First-principles data

When Bi1 F6 Rb3 [R3, #146] is calculated with LDA (remark: doubtful), the directional harmonic mean hole mass ⟨1/m_h*⟩⁻¹ is 3.730 m₀.
When Cd2 N1 Sn1 Y1 [P4/mmm, #123] is calculated with LDA (remark: doubtful: it includes the strain energy of another functional's geometry), the ΔH_f is -0.39 eV per atom.
We ran WC on Ag1 C1 Y2 [R-3m, #166] (remark: doubtful: it includes the strain energy of another functional's geometry) and found that its ΔH_f is -0.30 eV per atom.
When Cu2 Ge1 P4 Sn1 [I-4, #82] is calculated with BEEF-vdW, the ΔH_f is -0.01 eV per atom.
We ran r²SCAN on Al1 Ga2 N3 [I-4m2, #119] (-2.25% isotropic strain within the (110) plane) and found that its mean atomic volume is 10.8 A^3/atom.
When aluminum monotelluride [Fm-3m, #225] is calculated with HSE06+D3(BJ) (remark: doubtful: it includes the strain energy of another functional's geometry), the total energy with respect to the R3m structure is 129.1 meV/atom.
We ran r²SCAN on B2 Cu1 Ir2 Sc1 [Cmmm, #65] and found that its mean atomic volume is 12.4 A^3/atom.
When Al1 Sc1 Y1 Zn1 [F-43m, #216] is calculated with HSE06, the mean atomic volume is 21.2 A^3/atom.
When Nb3 Pd1 [Cmmm, #65] is calculated with PBEsol, the density of states within about 0.2 eV of the Fermi energy is 0.824 states/eV per atom, the mean carrier speed at the Fermi energy is 4.627 10⁵ m/s, the polarization-averaged intraband plasma energy is 6.095 eV and the ⟨ρλ⟩ (orientational average) is 7.662 10⁻¹⁶ Ω m².
We ran PBEsol on Ta2 W3 Zr1 [P4/mmm, #123] (with the lattice vectors of ZrTa2Nb3) and found that its room-temperature resistivity is 16.9 micro-ohm cm.
We ran PBEsol on Ca5 O6 Sr1 [C2/m, #12] and found that its ε_s is 17.4.
We ran PBEsol on Ba1 Ni1 O8 Si2 Sr2 [P-3m1, #164] (remark: without LO-TO splitting) and found that its highest optical phonon frequency at Γ is 992 cm-1.